rev-vdW-DF2//r2SCAN+rVV10 gives the reaction O-H* + RuCp2 → O-Ru(C5H5)* + CpH (RuCp2 = bis(cyclopentadienyl)ruthenium) on hydroxylated monoclinic HfO2(-111), with 2.3 terminal OH and 2.3 bridging OH per nm² (1.31 nm² cell) (remark: not checked against measurements; the reference surface relaxed to a lower form) an energy change of reaction from isolated reactants to adsorbed products of 0.70 eV, an E(separated products) − E(separated reactants) of 2.11 eV, a reaction energy from the separated reactants to the separated products, with the surface annealed of 0.90 eV and a desorption energy of the gaseous by-product of 1.41 eV. rev-vdW-DF2//r2SCAN+rVV10 predicts that the reaction O-H* + NiCp2 → O-Ni(C5H5)* + CpH (NiCp2 = bis(cyclopentadienyl)nickel) on amorphous SiO2 with 4.1 OH per nm² (1.45 nm² cell) (remark: not checked against measurements; one patch of a glass that a learned potential made; the reference surface relaxed to a lower form; the slab has a lower form) has an E(separated products) − E(separated reactants) of 0.40 eV and a reaction energy from the separated reactants to the separated products, with the surface annealed of 0.20 eV. rev-vdW-DF2//r2SCAN+rVV10 gives the reaction AlH3(NMe3) → AlH2(NMe3)* + H* (AlH3(NMe3) = trihydrido(trimethylamine)aluminium) at a full inhibitor layer of butanethiol (bound by BuSH → C4H9S* + ½ H2; 5.7 per nm²), less one molecule per cell, on bare Ru(0001) (1.57 nm² cell) (remark: not checked against measurements; other bonds change too) an energy change of reaction from isolated reactants to adsorbed products of -1.67 eV. rev-vdW-DF2//r2SCAN+rVV10 predicts that the reaction F* + Hf(MeCp)2Me(OMe) → OMe* + Hf(MeCp)2MeF (Hf(MeCp)2Me(OMe) = methoxo(methyl)bis(methylcyclopentadienyl)hafnium) on amorphous Si3N4 with 4.3 F and 4.3 NH per nm² (1.16 nm² cell) (remark: not checked against measurements; its edge-sharing tetrahedra may be unusually reactive; one patch of a glass that a learned potential made; the slab has a lower form) has an energy change of reaction from isolated reactants to adsorbed products of -1.05 eV, an E(separated products) − E(separated reactants) of -0.27 eV and a desorption energy of the gaseous by-product of 0.78 eV. r2SCAN+rVV10 predicts that the reaction O-[C3H9Si]* + Hf(NMe2)4 → O-Hf(NMe2)3* + [C3H9Si]NMe2 (Hf(NMe2)4 = tetrakis(dimethylamido)hafnium) at a full inhibitor layer of (dimethylamino)trimethylsilane (bound by SiMe3(NMe2) + H* → SiC3H9* + C2H7N; 3.3 per nm²), less one molecule per cell, on Si₀.₅Ge₀.₅(100):OH,H with OH on Si and H on Ge in each dimer, alternating sides along the row (1.22 nm² cell) (remark: not checked against measurements; one random arrangement of the alloy) has an energy change of reaction from isolated reactants to adsorbed products of 0.40 eV and an E(separated products) − E(separated reactants) of -0.28 eV. rev-vdW-DF2//r2SCAN+rVV10 gives the reaction Ru(C6H6)(chd) → Ru(C6H6)* + chd (Ru(C6H6)(chd) = (benzene)(1,3-cyclohexadiene)ruthenium) on TiN(111), with a full layer of O in the places of the next N, and H on one O in three (0.93 nm² cell) (remark: not checked against measurements; a structure isn't fully relaxed) an energy change of reaction from isolated reactants to adsorbed products of 0.93 eV and a desorption energy of the gaseous by-product of 0.55 eV. r2SCAN+rVV10 predicts that the reaction HfCp(NMe2)3 → C11H22HfN3* + H* (by C-H scission; HfCp(NMe2)3 = (cyclopentadienyl)tris(dimethylamido)hafnium) at a full inhibitor layer of isopropanol (bound by iPrOH → C3H7O* + ½ H2; 3.4 per nm²) on bare Cu(111) slab (1.48 nm² cell) (remark: not checked against measurements; a product has no bond to the surface, and might desorb; the inhibitors move aside, over an unknown barrier) has an energy change of reaction from isolated reactants to adsorbed products of 0.39 eV. HSE06-D3(BJ)//r2SCAN+rVV10 predicts that the reaction RuCpEt(CO)2 → Ru(C5H5)(CO)2* + Et* (RuCpEt(CO)2 = dicarbonyl(cyclopentadienyl)(ethyl)ruthenium) on model of the native oxide film on cobalt, wurtzite CoO(0001) with bridging OH at a surface density of 5.7 nm⁻² (1.40 nm² cell) (remark: not checked against measurements) has an energy change of reaction from isolated reactants to adsorbed products of 1.60 eV. optB88-vdW//r2SCAN+rVV10 gives the reaction RuCpEt(CO)2 → Ru(C5H5)Et(CO)* + CO* (RuCpEt(CO)2 = dicarbonyl(cyclopentadienyl)(ethyl)ruthenium) on bare Co(0001) slab (0.84 nm² cell) (remark: not checked against measurements) a reaction energy to the adsorbed products relative to the separated reactants (annealed surface) of -2.48 eV. r2SCAN+rVV10 predicts that the reaction RuH(chd)(CO)2* + H2 → RuH(chd)(CO)(H2)* + CO on Si(100)-(2×1), with one H on each dimer atom, carrying the product of Ru(chd)(CO)3 → Ru(chd)(CO)2* + CO (1.18 nm² cell) (remark: not checked against measurements; other bonds change too) has an energy change of reaction from isolated reactants to adsorbed products of 1.33 eV, an E(separated products) − E(separated reactants) of 1.47 eV and a desorption energy of the gaseous by-product of 0.14 eV. r2SCAN+rVV10 gives the reaction Ru(acac)(CO)2* + H2 → RuH(CO)2* + Hacac on hydroxylated monoclinic ZrO2(-111), with 4.5 bridging OH per nm², carrying the product of Ru(acac)2(CO)2 → Ru(acac)(CO)2* + acac* (1.33 nm² cell) (remark: not checked against measurements; the precursor's own reaction is doubtful) an energy change of reaction from isolated reactants to adsorbed products of 1.21 eV, an E(separated products) − E(separated reactants) of 1.77 eV and a desorption energy of the gaseous by-product of 0.56 eV. r2SCAN+rVV10 predicts that the reaction C5H13O2Si* + H2 → C5H14O2Si + H* at a full inhibitor layer of trimethoxy(propyl)silane (bound by Si(nPr)(OMe)3 + H* → SiC5H13O2* + CH4O; 2.0 per nm²) on amorphous WO₃ slab with a surface OH density of 4.1 per nm², modeling the native oxide on tungsten (1.46 nm² cell) (remark: this method missed its lab check on layers' densities and losses; one patch of a glass that a learned potential made) has an energy change of reaction from isolated reactants to adsorbed products of 1.17 eV, an E(separated products) − E(separated reactants) of 2.08 eV and a desorption energy of the gaseous by-product of 0.90 eV. optB88-vdW//r2SCAN+rVV10 predicts that the reaction Al(iBu)3 → C12H26Al* + H* (by C-H scission; Al(iBu)3 = triisobutylaluminium) at a full inhibitor layer of butanethiol (bound by BuSH → C4H9S* + ½ H2; 5.9 per nm²), less one molecule per cell, on bare Mo(110) (1.54 nm² cell) (remark: not checked against measurements) has an energy change of reaction from isolated reactants to adsorbed products of 0.02 eV. r2SCAN+rVV10 gives the reaction Mo(MeCp)(CO)2(NO) → O* + C8H7MoNO2* (Mo(MeCp)(CO)2(NO) = dicarbonyl(methylcyclopentadienyl)(nitrosyl)molybdenum) at a full inhibitor layer of aniline (bound by aniline → C6H6N* + ½ H2; 2.7 per nm²) on bare W(110) (1.48 nm² cell) (remark: not checked against measurements; a product has no bond to the surface, and might desorb) an energy change of reaction from isolated reactants to adsorbed products of -2.69 eV. optB88-vdW//r2SCAN+rVV10 predicts that the reaction Hf(NEtMe)4 → C12H31HfN4* + H* (by C-H scission; Hf(NEtMe)4 = tetrakis(ethylmethylamido)hafnium) on bare WC(0001), ending in W (0.88 nm² cell) (remark: not checked against measurements) has a reaction energy to the adsorbed products relative to the separated reactants (annealed surface) of -4.20 eV. rev-vdW-DF2//r2SCAN+rVV10 gives the reaction MoO2Cl2 → MoO2Cl* + Cl* on Ge(100)-(2×1):H with one H per dimer atom (1.28 nm² cell) (remark: not checked against measurements) a reaction energy to the adsorbed products relative to the separated reactants (annealed surface) of 0.10 eV.